First-principles data

## CH3CHOH adsorbed on Mo(110) already carrying 3.6 PF3 adsorbates per square nanometre, 1.12 nm² cell
optB88-vdW//rev-vdW-DF2 results
remark: the same calculation in rev-vdW-DF2 missed its lab check on clean surfaces
reaction energy to form it from the gases CH4, H2O and H2: 0.75 eV
ΔΔE_ads vs. clean surface (positive = weaker binding): -0.22 eV

## W2C (No. 162), N_i migration, at rest N takes a site of C and pushes that atom out
RPBE on rescaled r²SCAN geometries results
remark: not checked against measurements; the lowest interstitial has a host atom off its site, which may take a high barrier to reach; in the undisturbed crystal it would dissolve less, bind to vacancies more strongly and perhaps move faster; reaching this path from the most stable site may cost more
activation barrier for 3D migration neglecting zero-point vibrational energy: 1.96 eV
activation energy for three-dimensional migration including r2SCAN zero-point energy: 1.94 eV

## gas-phase abstraction Ru(PhEt)(chd) + F → Ru(cyclo[C(CHCH3)CHCHCHCHCH])(chd) + HF, PhEt: ethylbenzene, chd: 1,3-cyclohexadiene
transition-state theory with Eckart tunneling on PBE0-D3(BJ)//ωB97X-D3(BJ) results
remark: not checked against measurements; in ωB97M-V at 300 °C it's limited by collisions, so only an upper bound; overstated, as the saddle lies below the reactants
log₁₀ of the rate coefficient in cm³ molecule⁻¹ s⁻¹ at 100 °C in the high-pressure limit: -9.3
log₁₀ of the rate coefficient in cm³ molecule⁻¹ s⁻¹ at 200 °C in the high-pressure limit: -9.2
log₁₀ of the rate coefficient in cm³ molecule⁻¹ s⁻¹ at 300 °C in the high-pressure limit: -9.2
log₁₀ of the rate coefficient in cm³ molecule⁻¹ s⁻¹ at 400 °C in the high-pressure limit: -9.2

## melt-quenched amorphous InGaZnO4 (quench rate 270 K/ps), O atom (neighbours Ga at 1.84 Å (which has 4 O), Zn at 1.97 Å (4 O), In at 2.08 Å (3 O); 2.93 Å from the defect) at an O vacancy with one H 3.5 Å away (charge -1; as H on metal; the missing O was bonded to 1 In and 3 Zn; the metals nearest to the vacant site are In at 1.6 Å, In at 1.8 Å, Zn at 2.0 Å, Zn at 3.6 Å and In at 3.9 Å)
r2SCAN meta-GGA results
remark: not checked against measurements; a learned potential made the glass; metals trap two of the electrons, and in HSE06 such forms are almost never as stable as charge +1; includes a lasting rearrangement of the glass; without the cell's charged background, about 0.2 eV higher per unit of positive charge; with the core hole its sign may differ
ΔEB(O 1s, initial state) with respect to the pristine-film O average: 0.56 eV
ΔEB(O 1s, initial state) with respect to the same site in the defect-free cell: 0.84 eV